Calculated properties

tetragonal Ti5Se4 (space group I4/m, #87), Ir at the Ti position (Ir_Ti) (12-fold site), site fraction 1/15; LAK (remark: doubtful: it includes the strain energy of another functional's geometry); substitution energy E_sub: 0.49 eV
tetragonal Fe4Pt3Ni7 (space group P4/mmm, #123); v2-sregTM; near-Fermi-level density of states (DOS, window half-width ≈ 0.4 eV): 0.948 states/eV per atom; electron spin polarization in an energy window around E_F: -52.15 %; largest atomic spin magnetic moment: 2.769 μB